{"formula": "cubic Cu4PdSc", "sg": "F-43m", "xc": "PET-OMat-S (machine-learned potential)", "VRH Poisson's ratio": 0.349, "polycrystalline longitudinal elastic wave velocity v_l [km s⁻¹]": 4.752, "shear sound speed (polycrystalline) [km s⁻¹]": 2.286, "Debye temperature derived from elastic moduli [K]": 319.1}
{"formula": "cubic MoNbW2", "sg": "Fm-3m", "xc": "DFT-PBEsol", "VRH Poisson's ratio": 0.320}
{"formula": "CdCoO2", "sg": "P4/mmm", "xc": "DFT-PBEsol", "VRH Poisson's ratio": 0.394, "polycrystalline longitudinal elastic wave velocity v_l [km s⁻¹]": 5.413, "shear sound speed (polycrystalline) [km s⁻¹]": 2.266, "Debye temperature derived from elastic moduli [K]": 339.6}
{"formula": "cubic CoRhV6", "sg": "Pm-3", "xc": "DFT-r2SCAN", "VRH Poisson's ratio": 0.283, "polycrystalline longitudinal elastic wave velocity v_l [km s⁻¹]": 7.142, "shear sound speed (polycrystalline) [km s⁻¹]": 3.926, "Debye temperature derived from elastic moduli [K]": 556.1}
{"formula": "cubic Ca6HfO8", "sg": "Fm-3m", "xc": "DFT-r2SCAN", "VRH Poisson's ratio": 0.223, "polycrystalline longitudinal elastic wave velocity v_l [km s⁻¹]": 7.085, "shear sound speed (polycrystalline) [km s⁻¹]": 4.231, "Debye temperature derived from elastic moduli [K]": 571.6}
{"formula": "orthorhombic CoRhScSn", "sg": "Pmmm", "xc": "DFT-r2SCAN", "VRH Poisson's ratio": 0.298, "polycrystalline longitudinal elastic wave velocity v_l [km s⁻¹]": 5.270, "shear sound speed (polycrystalline) [km s⁻¹]": 2.828, "Debye temperature derived from elastic moduli [K]": 373.8}
{"formula": "ThNiPb", "sg": "F-43m", "xc": "DFT-PBEsol", "VRH Poisson's ratio": 0.290, "polycrystalline longitudinal elastic wave velocity v_l [km s⁻¹]": 3.825, "shear sound speed (polycrystalline) [km s⁻¹]": 2.082, "Debye temperature derived from elastic moduli [K]": 241.1}
{"formula": "cubic AtNaO6Sr2", "sg": "Fm-3m", "xc": "DFT-PBEsol", "VRH Poisson's ratio": 0.269, "polycrystalline longitudinal elastic wave velocity v_l [km s⁻¹]": 4.999, "shear sound speed (polycrystalline) [km s⁻¹]": 2.812, "Debye temperature derived from elastic moduli [K]": 384.6}
{"formula": "Sr2CrNbO6", "sg": "Fm-3m", "xc": "DFT-HSE06", "remark": "not the ground state", "VRH Poisson's ratio": 0.243, "polycrystalline longitudinal elastic wave velocity v_l [km s⁻¹]": 7.668, "shear sound speed (polycrystalline) [km s⁻¹]": 4.465, "Debye temperature derived from elastic moduli [K]": 640.6}
{"formula": "cubic Hf2Pt", "sg": "Fd-3m", "xc": "DFT-PBEsol", "VRH Poisson's ratio": 0.344}
{"formula": "MnFeZnAl", "sg": "Pmmm", "xc": "DFT-PBEsol", "VRH Poisson's ratio": 0.313, "polycrystalline longitudinal elastic wave velocity v_l [km s⁻¹]": 5.831, "shear sound speed (polycrystalline) [km s⁻¹]": 3.044, "Debye temperature derived from elastic moduli [K]": 438.3}
{"formula": "YAu5", "sg": "F-43m", "xc": "DFT-PBEsol", "VRH Poisson's ratio": 0.382}
{"formula": "monoclinic GdO12Sc4Y3", "sg": "Pm", "xc": "DFT-r2SCAN", "VRH Poisson's ratio": 0.285, "polycrystalline longitudinal elastic wave velocity v_l [km s⁻¹]": 7.440, "shear sound speed (polycrystalline) [km s⁻¹]": 4.077, "Debye temperature derived from elastic moduli [K]": 586.1}
{"formula": "CsCl-type AlSc", "xc": "DFT-r2SCAN", "VRH Poisson's ratio": 0.256}
{"formula": "YScO3", "sg": "Pmn21", "xc": "DFT-r2SCAN", "remark": "doubtful", "VRH Poisson's ratio": 0.326, "polycrystalline longitudinal elastic wave velocity v_l [km s⁻¹]": 6.830}
{"formula": "CoPd3Zr2Si4", "sg": "C222", "xc": "DFT-r2SCAN", "VRH Poisson's ratio": 0.304, "polycrystalline longitudinal elastic wave velocity v_l [km s⁻¹]": 6.089, "shear sound speed (polycrystalline) [km s⁻¹]": 3.233, "Debye temperature derived from elastic moduli [K]": 433.6}